{"compound": "PdTa", "space_group": "P4/mmm", "method": "GGA-PBEsol", "remark": "without LO-TO splitting", "highest zone-center phonon [cm⁻¹]": 182}
{"compound": "Na2S4SbSc", "space_group": "P2/m", "method": "GGA-PBEsol", "lowest optical phonon at the zone centre (negative if imaginary) [cm⁻¹]": 79.88, "mean electronic relative permittivity": 8.017, "long-wavelength refractive index (mean over directions)": 2.832}
{"compound": "CaNa2SSnTe3", "space_group": "Cm", "system": "+2% biaxial strain in the (100) plane", "method": "GGA-PBEsol", "remark": "without LO-TO splitting", "highest zone-center phonon [cm⁻¹]": 309}
{"compound": "VMnGa", "space_group": "I4mm", "method": "r²SCAN", "volume [Å³ per atom]": 12.5}
{"compound": "NaMoAl2F6", "space_group": "Fm-3m", "method": "r2SCAN+rVV10", "electron effective mass [electron masses]": 0.48}
{"compound": "CoPtZnZr", "space_group": "F-43m", "method": "GGA-PBEsol", "magnetic moment [μB per atom]": 0.24}
{"compound": "AgO2RbZn", "space_group": "I4mm", "method": "r2SCAN+D3(BJ)", "formation energy [eV per atom]": -0.85}
{"compound": "AgAuBaF6", "space_group": "C2", "system": "+4.5% shear strain between [001] and [010]", "method": "HSE", "calculated smallest direct gap [eV]": 2.738, "energy relative to the unstrained cell [meV/atom]": -0.114, "shear stress [GPa]": -0.041}
{"compound": "ZrAlN2", "space_group": "I41/amd", "method": "PET-OMat-S (machine-learned potential)", "shear modulus (Hill average) [GPa]": 142.4, "Young's modulus (Hill average) [GPa]": 356.1, "elastic constant C11 [GPa]": 430.8, "elastic constant C12 [GPa]": 129.4, "elastic constant C13 [GPa]": 126.4, "elastic constant C33 [GPa]": 525.5}
{"compound": "CsGaHN", "space_group": "P3m1", "method": "TASK", "hole mass (harmonic mean over directions) [m_e]": 0.689}
{"compound": "GeSiTa2Ti2", "space_group": "P4mm", "system": "+1.5% shear strain between [110] and [001]", "method": "PET-OMAD-S (machine-learned potential)", "remark": "without LO-TO splitting", "highest zone-center phonon [cm⁻¹]": 394}
{"compound": "Nb2MoPt", "space_group": "Fm-3m", "method": "r²SCAN", "volume [Å³ per atom]": 16.7}
{"compound": "Co8LuYb3", "space_group": "P-4m2", "method": "PBEsol+SOC", "remark": "4f moments left out", "density of states within about 0.4 eV of the Fermi level [states/eV per atom]": 1.225, "largest spin moment on one atom [μB]": 1.283, "largest orbital moment on one atom, in size [μB]": 0.104, "energy of mixing from YbCo2 and LuCo2 in the Fd-3m structure [meV/atom]": -10.39}
{"compound": "Ag3As6C6Co", "space_group": "P-31m", "method": "r²SCAN", "formation energy [eV per atom]": 1.30}
{"compound": "AsB3InN3", "space_group": "P3m1", "method": "PET-OMAD-S (machine-learned potential)", "formation energy [eV per atom]": -0.07}
{"compound": "Ruddlesden-Popper Ba2O4Zr", "space_group": "I4/mmm", "system": "at 12 GPa", "method": "GGA-PBEsol", "static dielectric constant": 30.4}
{"compound": "AgAuHf8Rh2", "space_group": "I4/mmm", "system": "-2% biaxial strain in the (110) plane", "method": "DFT-LDA", "density of states within about 0.4 eV of the Fermi level [states/eV per atom]": 0.619}
{"compound": "Cl3FRb2V", "space_group": "Immm", "system": "+0.8% uniaxial strain along [001]", "method": "CHGNet 0.3.0 (machine-learned potential)", "remark": "not the ground state; without LO-TO splitting", "highest zone-center phonon [cm⁻¹]": 317}
{"compound": "Cu2GeSe2Te", "space_group": "Imm2", "method": "HSE", "remark": "doubtful", "calculated smallest direct gap [eV]": 0.605}
{"compound": "STeW", "space_group": "R3m", "system": "+2% biaxial strain in the (0001) plane, other dimensions held", "method": "HSE06+D3(BJ)", "calculated band gap [eV]": 0.61}
{"compound": "AsGa5Sb4", "space_group": "I-4m2", "method": "rev-vdW-DF2", "remark": "doubtful: it includes the strain energy of another functional's geometry", "formation energy [eV per atom]": -0.15}
{"compound": "PtRu", "space_group": "P4/mmm", "system": "on the lattice of FePt", "method": "GGA-PBEsol", "remark": "without LO-TO splitting", "highest zone-center phonon [cm⁻¹]": 248}
{"compound": "HfMo2N", "space_group": "Cmmm", "method": "MS2", "remark": "doubtful: it includes the strain energy of another functional's geometry", "formation energy [eV per atom]": -0.43}
{"compound": "TeCl", "space_group": "C2/m", "method": "rVV10", "formation energy [eV per atom]": -0.48}